When an O dangling bond (backed by one Hf) with added H near the interface of amorphous HfO2 on monolayer WS2 (distance from interface 1 into the amorphous HfO<sub>2</sub>: 2.0 Å) is calculated with HISS (remark: one site in one model; shallow levels aren't counted; a lower structure may be missing), the charge state of lowest formation energy for E<sub>F</sub> from E<sub>v</sub> to E<sub>c</sub> of monolayer WS<sub>2</sub> is 0.00 e.